First-principles data

Q: What does transition-state theory on r2SCAN+rVV10 (no better than guessing on published processes) give for the initial uptake of GeH4 with no inhibitor on bare Si(100), with buckled dimers (p(2×2)) versus methylated amorphous SiO2 (a model of SiOCH), with 2.8 Si-CH3 and 1.4 OH per nm² (precursor at 10 Pa) (remark: this method missed its lab check on sticking probabilities; first steps on ideal surfaces, not a film's selectivity; one patch of a glass that a learned potential made; the slab may have a lower form; this approach missed its lab check on selectivity; uptake on bare Si may be too low)?
A: The log10 of the uptake rate on bare Si over that on SiOCH (400 °C) is 13.4, the log10 of the uptake rate on bare Si over that on SiOCH (500 °C) is 11.6 and the log10 of the uptake rate on bare Si over that on SiOCH (600 °C) is 10.0.

Q: What does hybrid DFT (HSE06) give for a Si atom (bonded to 3 Si at 2.43 to 2.50 Å; 2.5 Å from the defect's centre; 2.0 Å into the Si from the interface) at a Si vacancy with added 2 H (charge -1; spin moment 1 μB; 4.3 Å into the Si from the interface) in a stack of Si3N4/Si(001) interface (remark: one small model of the interface)?
A: The intrinsic-atomic-orbital (IAO) charge of Si (ground state) is -0.17 e.

Q: What does PBEsol on HSE06 geometries give for a P-site vacancy (V_P) in GaP (charge -2, spin 1/2, about C2 symmetry, nucleus: Ga with 4 P at 2.37 to 2.39 Å, 4.26 Å from the atom with the most spin, mean of 2 alike) (remark: this charge is never the stable one; the isotropic part lacks core polarization)?
A: The isotropic ⁶⁹Ga hyperfine coupling a is 184 MHz and the axial ⁶⁹Ga hyperfine coupling b (A∥ = a + 2b) is 5.16 MHz.

Task: estimate the r2SCAN+rVV10 result for HI adsorbed on a bare NiAl(110) slab (coverage 1.08 per nm², intact) (remark: at best metastable, as a reacted form is lower in r2SCAN+rVV10).
Answer: deformation energy of the surface 0.01 eV, deformation energy of the adsorbate 0.15 eV, interaction energy of the deformed adsorbate and surface -0.53 eV, nonlocal dispersion term of the adsorption energy -0.16 eV, zero-point energy change on adsorption -0.04 eV and highest harmonic wavenumber of the adsorbate 1234 cm-1

Q: What does PBE0-D3(BJ)/SMD//B3LYP-D4 give for acid hydrolysis of the Ti–N bond by aqueous H3O⁺ in the Ti(OH)3-NHTi(OH)3 cluster model of an oxidized titanium nitride surface (3 further explicit waters, etchant at 1 mol/L, hydrolysis) (remark: this method missed its lab check; the metal has fewer neighbors than in many solids, so may react far more easily than its film; the metal may hold too few waters; ωB97M-V's barriers on metals are below measured ones; forms with a further bridge, which can be much lower, were left out)?
A: The Gibbs energy barrier at 25 °C (largest rise from the reactants or any minimum reached first) is 28.0 kJ/mol and the log10 of the Eyring rate per bond in s⁻¹ (25 °C, 1 mol/L of etchant) is 7.9.

Q: What does r2SCAN+rVV10 give for orthorhombic Pca2₁ HfO2 ((011) film at +2% biaxial strain, lowest unconstrained path found for polarization reversal in 32 formula units)?
A: The volume per cation site (at the transition state) is 33.66 Å³ and the calculated band gap (at the transition state) is 4.94 eV.

Q: What does transition-state theory on optB88-vdW//r2SCAN+rVV10 give for the reaction [C2H3O2]* + Ru(tmm)(CO)3 → [C2H3O2]Ru(tmm)(CO)2* + CO (Ru(tmm)(CO)3 = tricarbonyl(trimethylenemethane)ruthenium) at a full inhibitor layer of acetic acid (bound by AcOH → C2H3O2* + ½ H2; 7.6 per nm²), less one molecule per cell, on pristine Ru(0001) (1.57 nm² cell, gas at 10 Pa) (remark: not checked against measurements; an unconfirmed saddle; with estimated vibrations)?
A: The log10 of the rate constant of the reaction from the adsorbed state in s⁻¹ (250 °C) is -9.0.

Task: estimate the LC-ωPBE-D3(BJ)/SMD//B3LYP-D4 result for In-O cleavage by aqueous HO2⁻ (O-O bond preserved) in an In(OH)2(H2O)-OIn(OH)2(H2O) cluster representing In2O3 (3 further explicit waters, etchant at 1 mol/L, a path on which the metal first binds the new group) (remark: this method missed its lab check; the change with temperature is unreliable; the metal has fewer neighbors than in many solids, so may react far more easily than its film; the metal may hold too few waters; ωB97M-V's barriers on metals are below measured ones; forms with a further bridge, which can be much lower, were left out).
Answer: log10 of the Eyring rate per bond in s⁻¹ (80 °C, 1 mol/L of etchant) 7.2

Q: What does ωB97M-V//ωB97X-D3(BJ) give for gaseous AlCl2(NHMe2) (name: dichloro(dimethylamine)aluminium) (remark: not checked against measurements)?
A: The adiabatic ionization energy is 5.73 eV.

Q: What does DFT (PBEsol) give for the band of the rock of SiH3 bonded to Si (mixed with the motion of the slab's own bonds; 4 modes per cell) at the reacting site after the step Si2H6(g) → SiH3* + SiH3* (at the two atoms of one dimer (bare Si and bare Si)) on (2×1)-reconstructed Si0.5Ge0.5(001) surface terminated with hydrogen except at the reaction site (2.5 nm² cell) (remark: not checked against measurements; the product may have lower forms; rough, from few k-points)?
A: The infrared intensity (per cell, summed over both in-plane directions) is 63 km/mol.

Task: estimate the rev-vdW-DF2 result for CH3C(CH2)NC* dissociation into CH3C(CH2)N* and C* on the Ni/Si-terminated NiSi(111) surface (remark: not checked against measurements; the surface itself rearranges).
Answer: reaction energy (each species adsorbed separately) -0.27 eV

Task: estimate the rev-vdW-DF2 result for C on S's site in free-standing monolayer 1T-PtS2 (remark: a lower bound, as the guest's own compounds aren't counted; not checked against measurements).
Answer: formation energy when neutral (Pt-rich, with C from graphite) 3.10 eV and formation energy when neutral (S-rich, with C from graphite) 3.60 eV